When an adlayer of atomic Si on Mo/Si-terminated tetragonal MoSi2(110) (lateral cell area: 1.25 nm²) is calculated with optB88-vdW//rev-vdW-DF2 (remark: not checked against measurements; at best metastable in rev-vdW-DF2), the mean formation energy per adsorbate (15.2 per nm², against SiH4(g) and H2(g)) is -0.19 eV, the mean formation energy per adsorbate (16.0 per nm², against SiH4(g) and H2(g)) is -0.13 eV and the mean formation energy per adsorbate (16.8 per nm², against SiH4(g) and H2(g)) is -0.04 eV. We ran r²SCAN on (111) cleavage of cubic Ru (Fm-3m) (bulk interplanar distance at the cut d = 2.19 Å) and found that its density of broken bonds is 48.4 per nm² and its longitudinal elastic stiffness along the plane's normal is 673 GPa. When C2H2* → 2 CH* on the Si-terminated PtSi(011) surface (b < a < c) is calculated with r²SCAN+rVV10//rev-vdW-DF2 (remark: the same calculation in rev-vdW-DF2 missed its lab check; the surface itself rearranges), the activation barrier from the adsorbed reactant is 2.95 eV and the energy of the transition state relative to the gas-phase reactant is 0.35 eV. When an ordered monolayer of the phosphonic acid C6H7O3P (R-PO(OH)2 → RPO3H* + H*, R = phenyl, H* on a surface anion) on bare m-HfO2(-111) surface (packing density 4.58 molecules/nm², 2 per supercell) is calculated with rev-vdW-DF2 (remark: not checked against measurements; a proton has passed between the heads, so the equation gives their average form), the reaction energy per molecule (from the uncoated surface and the gas, negative if favourable) is -2.84 eV and the reaction energy per area (from the uncoated surface and the gas, negative if favourable) is -13.0 eV/nm². When the P_Si–V_N center in beta-Si3N4 (P63/m) (charge -3, spin 1/2, on the N site with 3 Si at a mean 1.74 Å, about Cs symmetry, nucleus: N with 3 Si at 1.72 to 1.77 Å, 3.08 Å from the atom with the most spin, mean of 2 alike) is calculated with PBEsol on HSE06 geometries (remark: its atoms moved far from the named sites), the isotropic ¹⁴N hyperfine coupling a is 15.0 MHz, the axial ¹⁴N hyperfine coupling b (A∥ = a + 2b) is 1.72 MHz, the quadrupole coupling eQVzz/h of ¹⁴N is -2.27 MHz and the net spin on the atom (in its Voronoi cell) is 0.040 electrons. When the gas-phase dissociation IrCp(NCMe)⁺ → Ir(NCMe)⁺ + Cp (NCMe: acetonitrile) is calculated with ωB97M-V//ωB97X-D3(BJ) (remark: not checked against measurements), the dissociation energy at 0 K is 4.59 eV. When rutile-type TiO2 with 1 Si substituted for Ti per 8 formula units ((110)-oriented film, pseudomorphic on RuO2, P1 symmetry, axes of the ideal rutile cell with a ≤ b) is calculated with LDA (remark: the same calculation in r2SCAN+rVV10 missed its lab check; for one orientation of the dopants; the cell is polar, so this may be a frozen ferroelectric's response; r2SCAN+rVV10 missed a lab check of how strain shifts anatase's soft mode; undoped rutile TiO2 comes out much too soft), the soft-mode frequency along a is 65 cm-1, the soft-mode frequency along b is 22 cm-1, the soft-mode frequency along c is 22 cm-1, the soft-mode share of the ionic permittivity along a is 0.18, the soft-mode share of the ionic permittivity along b is 0.29 and the soft-mode share of the ionic permittivity along c is 0.10. When gaseous Zn(NMe2)2 (name: bis(dimethylamido)zinc) is calculated with binary-encounter-Bethe (BEB) theory on Hartree-Fock orbitals with an ωB97M-V threshold (remark: not checked against measurements), the total electron-impact ionization cross section at 50 eV is 17.6 Å², the total electron-impact ionization cross section at 70 eV is 18.8 Å², the total electron-impact ionization cross section at 100 eV is 18.5 Å², the total electron-impact ionization cross section at 200 eV is 15.1 Å², the total electron-impact ionization cross section at 500 eV is 9.20 Å² and the total electron-impact ionization cross section at 1000 eV is 5.71 Å². We ran DD-RSH-CAM on the point defect N_O in triclinic HfZrO4 (P-1) (ordered alloy, 2i site coordinated by 1 Hf, 2 Zr and 1 O, mean distance 2.20 Å) and found that its distance from the N atom to its nearest neighbour, Hf (charge 0) is 2.11 Å, its displacement of the N atom from the lattice site (charge 0) is 0.05 Å, its distance from the N atom to its nearest neighbour, Zr (charge -1) is 2.00 Å and its displacement of the N atom from the lattice site (charge -1) is 0.02 Å. We ran r²SCAN+rVV10 on HBr adsorbed on α-cristobalite SiO2(101) with 2.4 OSiMe3 and 2.4 OH per nm² (coverage 0.61 per nm², intact) (remark: not checked against measurements; one of several forms of this termination) and found that its adsorption energy (negative if bound) is -0.45 eV. When the reaction [C2H3O2]* + Ru(tmm)(CO)3 → [C2H3O2]Ru(tmm)(CO)2* + CO (Ru(tmm)(CO)3 = tricarbonyl(trimethylenemethane)ruthenium) at a full inhibitor layer of acetic acid (bound by AcOH + OH* → C2H3O2* + H2O; 5.6 per nm²) on Cu2O(100) with 5.6 bridging OH per nm² (a model of copper's native oxide) (1.43 nm² cell) is calculated with optB88-vdW//r²SCAN+rVV10 (remark: not checked against measurements), the reaction energy (from the separated reactants to the adsorbed products) is 0.63 eV. When the isolated neutral Ge–Au diatomic system (lowest-energy electronic solution found, vs. two non-interacting atoms) is calculated with scalar-relativistic ωB97M-V (remark: not checked against measurements), the interaction energy (1.4 Å apart) is 30.21 eV, the interaction energy (1.5 Å apart) is 17.93 eV, the interaction energy (1.6 Å apart) is 10.07 eV, the interaction energy (1.8 Å apart) is 1.858 eV, the interaction energy (2 Å apart) is -1.337 eV and the interaction energy (2.2 Å apart) is -2.389 eV. When interstitial Pd in rutile SnO2 (P42/mnm) (in the growth that favours it most, with chemical potentials relative to the elements of 0 eV for Pd) is calculated with r²SCAN with HSE06 band edges (remark: a lower state may be missing; not checked against measurements), the formation energy with Fermi level at valence band top (charge +2) is -0.37 eV, the formation energy with Fermi level at valence band top (charge +1) is 1.99 eV and the formation energy with Fermi level in mid gap is 2.48 eV. We ran GGA-PBEsol on the band of the symmetric Si-H stretch of SiH3 bonded to Sn (one mode per cell) at the reacting site after the step SiH4(g) → SiH3* + H* (at the two atoms of one dimer (bare Si and bare Sn)) on clean (2 × 1) Si(001) surface (A_cell = 2.4 nm²) (remark: the product may have lower forms) and found that its mean length of the stretching bonds is 1.499 Å. We ran HSE06 on r²SCAN geometries on an O atom (bonded to 3 In and 1 Ga; 3.72 Å from the defect) at an O vacancy holding one H (charge -1; as H on metal; the missing O was bonded to 1 In and 3 Ga; nearest metals Ga at 1.8 Å, Ga at 2.2 Å, In at 2.2 Å, Ga at 2.4 Å and Ga at 3.0 Å) in In-Ga-Zn oxide (amorphous, 1:3:2 metal atomic ratio) (remark: such values missed their lab check; a learned potential made the glass; metals trap two of the electrons, and in HSE06 such forms are almost never as stable as charge +1; includes a lasting rearrangement of the glass) and found that its quadrupole coupling C_Q of ¹⁷O is -2.66 MHz. When SiH3OC(CH3)(CHC(CH3)(O))* → acac* + SiH3* on Co/Si-terminated CoSi(100) (acac: acetylacetonate) is calculated with optB88-vdW//rev-vdW-DF2 (remark: the same calculation in rev-vdW-DF2 missed its lab check; it probably has a faster way to split), the energy of the transition state relative to the gas-phase reactant is -1.69 eV. When a surface Ge atom (bonded to 3 Ge, and to Cl of the adsorbate; 0.5 Å below the adsorbate-free surface's top heavy atom) beside reacted ClF3 (split into Cl (on Ge) and 3 × F (on Ge)) on bare Ge(100), with buckled dimers (p(2×2)) (coverage 0.78 per nm²) is calculated with r²SCAN+rVV10 (remark: other products may be lower), the shortest bond length Ge-Ge is 2.45 Å, the longest bond length Ge-Ge is 2.52 Å and the bond length Ge-Cl (to the adsorbate) is 2.17 Å. We ran r²SCAN on O-site N in amorphous In-Zn mixed oxide ([In]:[Zn] = 2:1) (charge -1, as a nitride ion, with N bonded to Zn at 1.90 Å, Zn at 1.99 Å, In at 2.09 Å, In at 2.37 Å) (remark: a learned potential made the glass; in a larger cell the conduction band may take its electrons) and found that its highest harmonic wavenumber of the defect's atoms, with the host held is 667 cm-1 and its Bader charge of that N is -1.50 e. We ran r²SCAN+rVV10 on one Ne atom in hydrogenated amorphous silicon carbonitride (SiCN:H) with 21% H (modelled as Si46N32C26H28) (at one cell's bottleneck, in a ring of 6 Si, 3 C and 3 N atoms, centred 1.47 Å from the nearest atom of the undisturbed glass, closest contact Ne to H 1.87 Å) (remark: not checked against measurements; the glass is a bond-switching model) and found that its barrier to permeation (highest point of the easiest path through the glass, relative to the free gas) is 1.93 eV, its barrier to diffusion (highest point of the easiest path through the glass, relative to the lowest site) is 2.04 eV and its zero-point correction to the barrier to permeation is 0.04 eV. When a Zn atom (bonded to 4 O; 3.46 Å from the defect) at an O vacancy (charge +2; the missing O was bonded to 2 Ga and 1 Zn; nearest metals Ga at 2.3 Å, Zn at 2.4 Å, Ga at 2.4 Å, Ga at 3.1 Å and In at 3.5 Å) in amorphous InGaZnO4 is calculated with r²SCAN (remark: not checked against measurements; a learned potential made the glass; without the cell's charged background, about 0.2 eV higher per unit of positive charge; with the core hole its sign may differ), the initial-state Zn 1s binding-energy shift (relative to its element's mean in the defect-free film) is 0.27 eV and the initial-state Zn 1s binding-energy shift (relative to the same atom without the defect) is 0.26 eV. We ran r²SCAN on (Li, Nb)-codoped w-GaN with Li on 4.17% and Nb on 4.17% of cation sites (stress-free, Ga44Li2Nb2N48 SQS supercell, one configuration, monodomain) (remark: not checked against measurements) and found that its elastic constant C11 is 331 GPa, its elastic constant C12 is 127 GPa, its elastic constant C13 is 94 GPa, its elastic constant C33 is 355 GPa and its elastic constant C44 is 89 GPa. When the isolated neutral Ti–Br diatomic system (energies in the center-of-mass system, collision at zero impact parameter, lowest state found) is calculated with scalar-relativistic PBE0 (remark: not checked against measurements), the distance of closest approach (at 1000 eV) is 0.546 Å and the distance of closest approach (at 3000 eV) is 0.3806 Å. We ran PBE0-D3(BJ)//ωB97X-D3(BJ) on dissociative ionization of gaseous WBr by electron impact to form W⁺ + Br + 2 e⁻ (remark: not checked against measurements; includes a large, rough spin-orbit shift) and found that its thermochemical threshold energy at 0 K is 11.40 eV. When dissociative electron attachment to gas-phase PtF3 yielding F⁻ and PtF2 is calculated with B2GP-PLYP-D3(BJ)//ωB97X-D3(BJ) (remark: not checked against measurements), the thermochemical threshold energy at 0 K is -1.16 eV. When an m-ZrO2 (110) slab in vacuum (P21/c, 8 cation layers) (1x2 slab supercell without adsorbates) is calculated with one-shot HSE06 on r²SCAN+rVV10 orbitals and geometries (remark: this method missed its lab check; the k-mesh can miss a band edge), the ionisation energy (from the bulk band edge, mean of both faces) is 6.81 eV. When H2PO4⁻-assisted hydrolysis of the Si–O bond in Si(OSiH3)(OH)2-OSiH3 (SiO2 cluster model) in aqueous solution (3 additional explicit H₂O, etchant at 1 mol L⁻¹, associative reaction path) is calculated with ωB97M-V/SMD//B3LYP-D4 (remark: this method missed its lab check; in ωB97M-V/SMD it lies below a neighboring minimum, so is no barrier from that side), the Gibbs energy of the second transition state relative to the separated reactants (H transfer, 25 °C) is 55.7 kJ/mol. When the bond scission of adsorbed WOBr3 that gives WOBr2* and Br* on tungsten (110) is calculated with optB88-vdW//rev-vdW-DF2 (remark: this method puts whole depositions too far uphill; a bond is so stretched that an adsorbate may be little more than its pieces), the reaction energy (each species adsorbed separately) is -0.35 eV. We ran ωB97M-V//ωB97X-D3(BJ) on gaseous NiBr2 (name: nickel dibromide) and found that its Ni 3d share of the orbital emptied by vertical ionization is 72 %, its Br 4p share of the orbital emptied by vertical ionization is 25 % and its root-mean-square radius of the orbital emptied by vertical ionization is 1.4 Å. We ran r²SCAN on (Li, Si)-codoped w-AlN with Li on 4.17% and Si on 8.33% of cation sites (stress-free, Al42Si4Li2N48 SQS supercell, one configuration, monodomain) (remark: not checked against measurements) and found that its piezoelectric constant e33 is 1.44 C/m², its piezoelectric constant e31 is -0.55 C/m², its piezoelectric constant e15 is -0.29 C/m² and its piezoelectric constant e31,f of a clamped film is -0.94 C/m². We ran r²SCAN+rVV10 on one iron atom on an unsupported 1H-phase WSe2 monolayer with one selenium vacancy on the upper side (remark: this method missed its lab check) and found that its binding energy (at its deepest site, against the free atom, positive if bound) is 3.73 eV, its energy relative to the free atom (at the transition state for passing through) is -0.66 eV, its energy relative to bulk Fe (at its deepest site) is 1.16 eV, its energy relative to bulk Fe (at the transition state for passing through) is 4.22 eV, its energy relative to an adatom on the pristine sheet (at its deepest site) is -2.44 eV and its energy relative to an adatom on the pristine sheet (at the transition state for passing through) is 0.63 eV. We ran rev-vdW-DF2 on the reaction TiCl* → Ti* + Cl* on Si-terminated C54-TiSi2(111) (remark: this method missed its lab check) and found that its activation barrier from the adsorbed reactant is 1.25 eV. When an O atom (bonded to 1 In and 2 Ga; 3.36 Å from the defect) at interstitial H (charge -1; as a hydroxyl; nearest metals Ga at 2.5 Å, In at 2.5 Å, Ga at 2.6 Å, Ga at 3.0 Å and Ga at 3.0 Å) in In-Ga-Zn oxide (amorphous, 2:3:1 metal atomic ratio) is calculated with r²SCAN (remark: such values missed their lab check; a learned potential made the glass; it may ionize in a larger cell; metals trap two of the electrons, and in HSE06 such forms are almost never as stable as charge +1), the quadrupole coupling C_Q of ¹⁷O is 5.80 MHz and the field-gradient asymmetry η is 0.31.